Computed values

crystal, symmetry, functional, result
CuAu2F6, C2/c, DFT-r2SCAN, calculated direct gap E_g^dir 1.05 eV; calculated band gap with SOC 0.95 eV
antiperovskite Cr3AsN, -, DFT-r2SCAN, modulus of the nitrogen nuclear quadrupole coupling e²Qq/h 0.103 MHz; highest-frequency N NQR line 0.078 MHz
C2H10ClFeN6O3S2, P-1, r2SCAN+rVV10, V/N 11.5 Å^3/atom
Sr3Au3Zn8, Immm, DFT-r2SCAN, real part of the dielectric function at 633 nm -12; Im(ε) at 633 nm 15